[r2SCAN+rVV10] Mg4NiCu [P4/mcc], Li on the Mg site (LiMg), 12.5% Li substitution: D(E) averaged from about 0.4 eV below to about 0.4 eV above E_F = 0.377 states/eV per atom
[rev-vdW-DF2] B1 ZrC: D(E) averaged from about 0.4 eV below to about 0.4 eV above E_F = 0.158 states/eV per atom
[HSE03] Sr2MgIr4Ge3 [P-4m2], Zn on the Mg site (ZnMg), on 1 of 4 sublattice sites: D(E) averaged from about 0.4 eV below to about 0.4 eV above E_F = 0.313 states/eV per atom
[DFT (r2SCAN)] MoPd12 [Im-3]: D(E) averaged from about 0.4 eV below to about 0.4 eV above E_F = 1.126 states/eV per atom
[hybrid DFT (HSE06)] La2Pt2Au [P4/mbm], neutral Au-on-La antisite defect (AuLa), 30-atom simulation cell: D(E) averaged from about 0.4 eV below to about 0.4 eV above E_F = 0.392 states/eV per atom
[mBEEF] HfTi2Ge2 [P4/mbm], neutral Hf vacancy (VHf), 30-atom simulation cell: D(E) averaged from about 0.4 eV below to about 0.4 eV above E_F = 0.715 states/eV per atom
[DFT-PBEsol] Zr2Pt3PdSi4 [P-4m2], neutral interstitial Zr (Zr_{i}), 40-atom simulation cell: D(E) averaged from about 0.4 eV below to about 0.4 eV above E_F = 0.441 states/eV per atom
[hybrid DFT (HSE06)] CsRu2AsP [Cmcm]: D(E) averaged from about 0.4 eV below to about 0.4 eV above E_F = 0.296 states/eV per atom, max. Γ phonon freq. (computed cell) = 447.8 cm-1, energy relative to the composition-weighted average of CsRu2As2 and CsRu2P2 in their I4/mmm forms = -12.71 meV/atom
[DFT-PBEsol] LaInO [P4/nmm]: D(E) averaged from about 0.4 eV below to about 0.4 eV above E_F = 0.447 states/eV per atom
[WC] TaW2CN2 [P3m1], neutral N vacancy (VN) (next to 3 Ta and 3 W), 24-atom simulation cell: D(E) averaged from about 0.4 eV below to about 0.4 eV above E_F = 0.311 states/eV per atom
[hybrid DFT (HSE06)] TaNb2N3 [P-3m1]: D(E) averaged from about 0.4 eV below to about 0.4 eV above E_F = 0.145 states/eV per atom
[hybrid DFT (HSE06)] MgLa2Y [I-4m2]: D(E) averaged from about 0.4 eV below to about 0.4 eV above E_F = 1.216 states/eV per atom
[DFT (r2SCAN)] Y5S6 [C2/m], neutral Y vacancy (VY) (site 2 of 3), 33-atom simulation cell: D(E) averaged from about 0.4 eV below to about 0.4 eV above E_F = 0.294 states/eV per atom
[DFT (r2SCAN)] PtCu2Ni4 [P-1]: D(E) averaged from about 0.4 eV below to about 0.4 eV above E_F = 0.973 states/eV per atom, spin polarisation near the Fermi level = -64.81 %, maximum local spin moment = 0.702 μ_B, energy relative to the composition-weighted average of PtNi6 and PtCu6 in their R-3 forms = 43.05 meV/atom
[rev-vdW-DF2] Pd3AuBi2Sb6 [R-3]: D(E) averaged from about 0.4 eV below to about 0.4 eV above E_F = 0.425 states/eV per atom
[hybrid DFT (HSE06)] MgLa2Sn9 [P4/mmm], As on the Sn site (AsSn) (site 3 of 4), on 1 of 18 sublattice sites: D(E) averaged from about 0.4 eV below to about 0.4 eV above E_F = 0.445 states/eV per atom